Calculated properties

Formula & Space group & System & Theory & Calculated band gap E_g [eV] \\
\hline
Zn₂CaLi & F-43m & - & r2SCAN meta-GGA & 0.00 \\
ordered RuSi₀.₂₅Ge₀.₇₅ & R3 & on the lattice of Co4SiGe3 & GGA-PBE & 0.15 \\